MgSnP2 (R3m); PBE+D3(BJ); formation enthalpy -0.2 eV/atom
Cd2PCl (R3m), +0.8% biaxial strain in the (0001) plane; DFT-PBEsol; atomic volume 28 Å³/atom
NaBeSb (P63/mmc), -0.8% biaxial strain in the (0001) plane; DFT-PBEsol; elastic strain energy 1.648 meV per atom; mean in-plane stress σ_∥ (positive = tensile) -1.290 GPa
HfMoC (P3m1); DFT-PBE; theoretical band gap E_g 0.0 eV